Relaxed structures from a DFT study of Ti on Hf's site next to Zr on Hf's site in HfO2 (Pca21)

They can include metastable forms, forms that only their symmetry keeps from distorting, and reference structures, such as a clean host or a free molecule. Many lattices were held, and may come from another functional. Learned potentials proposed many of the starting structures, and made any amorphous part.

A supercell with the defect (46 Hf, 96 O, 1 Ti and 1 Zr atoms, charge +1, net moment 1 μB), relaxed in HSE06:
144
Lattice="-5.2461 -10.0602 5.0588 -5.2461 5.0301 -10.1176 5.2461 -5.0301 -10.1176" pbc="T T T"
Hf -0.162 -1.171 -17.701
O -1.409 0.188 -16.466
O -1.392 -4.809 -16.44
O -0.698 -2.155 -15.889
Hf 0.192 -3.834 -15.168
Hf -2.448 -1.169 -15.176
Hf -2.423 -6.106 -15.144
O -3.837 -5.211 -13.896
O -1.213 -4.829 -13.913
O -3.84 -0.188 -13.916
O -1.214 0.19 -13.924
O -4.569 -7.941 -13.403
O -1.929 -7.191 -13.379
O -4.542 -2.853 -13.37
O 0.725 -2.849 -13.357
O -1.916 -2.164 -13.363
Hf -2.806 -8.877 -12.65
Hf -2.806 1.176 -12.65
Hf -5.403 -6.232 -12.641
Hf -0.173 -6.201 -12.634
Hf 2.47 -3.866 -12.644
Hf -2.803 -3.837 -12.622
Hf -0.175 -1.168 -12.645
O -4.023 -10.249 -11.384
O -1.413 -9.869 -11.378
O -4.037 -5.213 -11.378
O 1.207 -5.205 -11.382
O 3.823 -4.867 -11.381
O -1.413 -4.839 -11.383
O -4.033 -0.183 -11.383
O -1.416 0.196 -11.384
O -3.345 -7.871 -10.866
O -3.346 2.193 -10.856
O -5.955 -7.21 -10.835
O -0.713 -7.198 -10.842
O -3.334 -2.853 -10.832
O 1.985 -2.863 -10.829
O -5.959 -2.172 -10.838
O -0.691 -2.17 -10.838
Hf -2.44 -11.23 -10.104
Hf -5.066 -8.889 -10.113
Hf 0.168 -8.88 -10.119
Hf -2.454 -6.201 -10.113
Hf 2.794 -6.203 -10.123
Hf -5.08 -3.857 -10.113
Hf 0.174 -3.857 -10.109
Hf -2.448 -1.168 -10.113
Hf -5.076 1.17 -10.114
O -3.842 -5.216 -8.851
O 1.429 -5.203 -8.854
O -6.475 -4.838 -8.852
O -1.204 -4.844 -8.856
O 4.088 -4.82 -8.902
O -3.839 -0.189 -8.854
O -6.466 0.187 -8.852
O -1.215 0.185 -8.853
O -3.824 -10.243 -8.849
O -1.2 -9.873 -8.845
O -1.881 -12.234 -8.282
O -4.528 -7.89 -8.305
O 0.716 -7.882 -8.314
O -7.161 -7.202 -8.313
O -1.917 -7.212 -8.316
O 3.334 -7.173 -8.301
O -4.552 -2.858 -8.304
O 0.717 -2.84 -8.325
O -7.175 -2.174 -8.304
O -1.922 -2.176 -8.311
O -4.537 2.172 -8.308
Hf -0.126 -11.239 -7.618
Hf -2.786 -8.898 -7.568
Hf 2.453 -8.865 -7.589
Hf -5.424 -6.213 -7.588
Hf -0.179 -6.208 -7.583
Hf -8.054 -3.881 -7.633
Hf -2.81 -3.854 -7.579
Hf 2.444 -3.851 -7.577
Hf -5.43 -1.174 -7.585
Hf -0.19 -1.18 -7.575
Hf -2.8 1.17 -7.583
O 1.234 -10.253 -6.32
O -4.05 -10.237 -6.32
O -1.392 -9.988 -6.312
O -4.058 -5.215 -6.321
O 1.203 -5.219 -6.325
O -9.338 -5.142 -6.281
O -1.426 -4.856 -6.324
O -6.71 -4.826 -6.319
O -4.042 -0.191 -6.32
O -1.416 0.184 -6.323
O -0.437 -12.439 -5.779
O -3.323 -7.904 -5.774
O 1.92 -7.893 -5.773
O -5.956 -7.186 -5.779
O -0.723 -7.236 -5.8
O 1.907 -2.864 -5.787
O -3.363 -2.849 -5.78
O -6.038 -2.191 -5.787
O -0.726 -2.183 -5.788
O -3.319 2.171 -5.774
O -8.676 -2.819 -5.736
Hf -5.087 -8.873 -5.054
Hf -2.461 -6.206 -5.051
Ti 0.168 -14.034 -4.979
Zr -2.496 -11.226 -5.002
Hf 0.175 -8.887 -5.043
Hf -7.707 -6.206 -5.048
Hf -5.089 -3.855 -5.048
Hf 0.164 -3.858 -5.048
Hf -2.459 -1.175 -5.049
O -3.839 -10.235 -3.792
O -1.197 -9.883 -3.785
O -9.093 -5.212 -3.809
O -3.847 -5.215 -3.796
O -6.471 -4.84 -3.792
O -1.221 -4.848 -3.797
O -3.838 -0.186 -3.792
O -1.21 0.187 -3.794
O -7.169 -7.201 -3.255
O -1.914 -7.203 -3.255
O -4.549 -2.855 -3.254
O 0.698 -2.857 -3.251
O -1.913 -12.226 -3.231
O -4.542 -7.887 -3.246
O -1.921 -2.169 -3.247
Hf -2.789 -8.878 -2.514
Hf -5.424 -6.202 -2.524
Hf -0.175 -6.199 -2.523
Hf -2.801 -3.856 -2.526
Hf -0.186 -1.169 -2.505
O -4.037 -10.255 -1.265
O -1.409 -9.883 -1.265
O -4.035 -5.217 -1.264
O -1.413 -4.844 -1.266
O -3.326 -7.897 -0.724
O -5.951 -7.202 -0.719
O -3.337 -2.854 -0.728
O -0.713 -2.183 -0.716
Hf -2.45 -11.245 -0.007
Hf -5.079 -8.892 -0.009
Hf -2.454 -6.206 0.002
O -3.84 -10.268 1.275
O -3.84 -5.216 1.267
O -4.507 -7.885 1.766
